Simulation summary

DFT (r2SCAN) predicts that CdSnS in P3m1 (+1.2% biaxial strain in the (0001) plane) has a density of states within about 0.2 eV of the Fermi energy of 0.311 states/eV per atom, a mean Fermi speed of 7.021 10⁵ m/s, a total energy per atom referenced to zero strain of 0.797 meV per atom and an average in-plane stress (tensile positive) of 0.518 GPa.
hybrid DFT (HSE06) gives Pt7Sc in No. 225 (remark: doubtful) a density of states within about 0.2 eV of the Fermi energy of 0.773 states/eV per atom.
DFT-PBEsol gives Ru4Ti3 in No. 139 (lattice parameters set to Ti3Cu4 values) a density of states within about 0.2 eV of the Fermi energy of 0.920 states/eV per atom.
TM predicts that CoNiCuAl2 in P3m1 (at 3 GPa) has a density of states within about 0.2 eV of the Fermi energy of 0.559 states/eV per atom.